DFT results

- L12 PtCu₃: HISS electronic density of states near the Fermi level (within about 0.4 eV) 0.238 states/eV per atom
- Ca₃Cu₇Ga₂ (C2/m), neutral antisite Cu on the Ga sublattice, 36-atom simulation cell: DFT (r2SCAN) electronic density of states near the Fermi level (within about 0.4 eV) 0.450 states/eV per atom
- Co₄Ni₃ (P6₃/m): DFT (PBEsol) electronic density of states near the Fermi level (within about 0.4 eV) 1.034 states/eV per atom, spin polarization near EF -63.00 %, Voigt–Reuss–Hill shear modulus 111.3 GPa, Hill Young's modulus EH 288.8 GPa, elastic tensor component C11 399.3 GPa, elastic tensor component C12 172.4 GPa
- D03 Fe₃Ga, Ti dopant on a Fe site (next to 4 Fe and 4 Ga), 1 out of 24: DFT (PBEsol) electronic density of states near the Fermi level (within about 0.4 eV) 0.990 states/eV per atom, spin polarization near EF -22.13 %, cell spin magnetic moment 43.3 μB, max. atomic spin moment ms 2.377 μB
- Zr5Si3 (P-31m), Ge substituting for Si, 1 in 18: DFT-LDA electronic density of states near the Fermi level (within about 0.4 eV) 0.535 states/eV per atom
- CaCu₃S₃ (R-3): r²SCAN+rVV10 electronic density of states near the Fermi level (within about 0.4 eV) 0.634 states/eV per atom
- YCo₄Sn₂Ge₄ (I-42m): DFT (PBEsol) electronic density of states near the Fermi level (within about 0.4 eV) 0.518 states/eV per atom
- WPd₆In (P4/mmm): DFT (r2SCAN) electronic density of states near the Fermi level (within about 0.4 eV) 0.621 states/eV per atom
- Sc₆Al₂O (Fm-3m): DFT (r2SCAN) electronic density of states near the Fermi level (within about 0.4 eV) 0.962 states/eV per atom, Voigt–Reuss–Hill shear modulus 50.87 GPa, Hill Young's modulus EH 127.0 GPa, elastic tensor component C11 127.9 GPa, elastic tensor component C12 61.89 GPa, elastic tensor component C44 67.96 GPa
- Ti₂RuCoSi₂ (Pmn2₁): DFT (r2SCAN) electronic density of states near the Fermi level (within about 0.4 eV) 0.628 states/eV per atom
- Mg₃Ge₂ (P4₃2₁2), Si dopant on a Ge site, 1 out of 16: DFT-LDA electronic density of states near the Fermi level (within about 0.4 eV) 0.300 states/eV per atom
- HfIrAl₅ (P4/mmm): DFT-LDA electronic density of states near the Fermi level (within about 0.4 eV) 0.346 states/eV per atom
- Zr₂TiVS₈ (P2/m), Se dopant on a S site (site 4 of 4), 1 out of 16: rVV10 electronic density of states near the Fermi level (within about 0.4 eV) 0.297 states/eV per atom, spin polarization near EF 66.40 %, cell spin magnetic moment 2 μB, max. atomic spin moment ms 1.282 μB
- BaAu₆Si₈ (R-3), neutral interstitial Ne atom, 30-atom simulation cell: DFT (r2SCAN) electronic density of states near the Fermi level (within about 0.4 eV) 0.316 states/eV per atom
- Hf₂FeIr (Fm-3m): DFT (PBEsol) electronic density of states near the Fermi level (within about 0.4 eV) 0.565 states/eV per atom, spin polarization near EF 38.93 %, max. atomic spin moment ms 1.244 μB
- SnPt₄S₇Se₃ (P3m1), Bi dopant on a Pt site (site 3 of 4), 1 out of 12: rev-vdW-DF2 electronic density of states near the Fermi level (within about 0.4 eV) 0.182 states/eV per atom
- SrPdP (I4₁md), Cl dopant on a P site, 1 out of 10: r²SCAN-L electronic density of states near the Fermi level (within about 0.4 eV) 0.423 states/eV per atom
- copper germanium sulphide (Imm2), Zn dopant on a Ge site, 1 out of 5: DFT (PBEsol) electronic density of states near the Fermi level (within about 0.4 eV) 0.302 states/eV per atom
- ScZr₄ (C2/m), neutral Zr interstitial, 30-atom simulation cell: HSEsol electronic density of states near the Fermi level (within about 0.4 eV) 1.011 states/eV per atom
- Sc5Se4 (I4/m), neutral Se vacancy, 27-atom cell: r²SCAN+SOC electronic density of states near the Fermi level (within about 0.4 eV) 0.871 states/eV per atom
- Ba3Ga2 (P4/mbm): hybrid DFT (HSE06) electronic density of states near the Fermi level (within about 0.4 eV) 0.939 states/eV per atom
- PdAl₄Si (R-3m), Ga dopant on an Al site (4-fold site), 1 out of 16: DFT-LDA (remark: doubtful) electronic density of states near the Fermi level (within about 0.4 eV) 0.340 states/eV per atom
- Nb₂MoRu₄Ag (P4/mmm), Pd dopant on an Ag site, 1 out of 4: rev-vdW-DF2 electronic density of states near the Fermi level (within about 0.4 eV) 0.925 states/eV per atom
- Y₄Co₃Zn (Pmm2), neutral missing Y atom (next to 5 Co and 2 Zn), 32-atom simulation cell: DFT (PBEsol) (remark: doubtful: it relaxed to a cell whose proportions differ from the given one's by over 8%) electronic density of states near the Fermi level (within about 0.4 eV) 0.998 states/eV per atom, spin polarization near EF -12.39 %, cell spin magnetic moment 4.855 μB, max. atomic spin moment ms 0.809 μB
- Sr₂Pd₄Ge₃Si (P-4m2), Au dopant on a Pd site (site 3 of 3), 1 out of 16: hybrid DFT (HSE06) electronic density of states near the Fermi level (within about 0.4 eV) 0.393 states/eV per atom
- Sr₂Cu₃ZnSn₄ (C222), In dopant on a Sn site (site 1 of 3), 1 out of 12: hybrid DFT (HSE06) electronic density of states near the Fermi level (within about 0.4 eV) 0.299 states/eV per atom
- Ti₁₇Sn (P6/mmm), closely spaced dopants: HSEsol electronic density of states near the Fermi level (within about 0.4 eV) 0.646 states/eV per atom
- ScCoNiGe₂ (I-4m2): hybrid DFT (HSE06) electronic density of states near the Fermi level (within about 0.4 eV) 0.319 states/eV per atom, spin polarization near EF 5.97 %, max. atomic spin moment ms 1.623 μB
- Ba₆NO₃F₂ (C2/m): vdW-DF-C09 electronic density of states near the Fermi level (within about 0.4 eV) 0.190 states/eV per atom
- Hf₈Ga₂C₃N₃ (P-3m1), neutral missing Hf atom (next to 3 N), 48-atom simulation cell: DFT (r2SCAN) electronic density of states near the Fermi level (within about 0.4 eV) 0.242 states/eV per atom
- TaNb₄Ga₃ (C2/c), neutral missing Nb atom, 32-atom simulation cell: hybrid DFT (HSE06) electronic density of states near the Fermi level (within about 0.4 eV) 0.461 states/eV per atom
- Cu₂Cr₃AsS₈ (R-3m), neutral missing S atom (next to 3 Cr and 1 Cu), 28-atom simulation cell: DFT (r2SCAN) electronic density of states near the Fermi level (within about 0.4 eV) 0.203 states/eV per atom, spin polarization near EF 40.27 %, cell spin magnetic moment 16.36 μB, max. atomic spin moment ms 2.869 μB